Crystal & System & Theory & Remark & Charge-state 0 formation energy (E$_{F}$ at the VB maximum) [eV] \\
\hline
2H-MoSe$_{2}$ & Zr atom occupying a Mo lattice site ($\mathrm{Zr_{Mo}}$), optimal growth conditions for doping, Zr at -2.45 eV and Mo at 0 eV on a chemical-potential scale where the pure elements are 0 & r2SCAN+rVV10 with HSE06 band edges & a lower state may be missing; not checked against measurements & 1.53 \\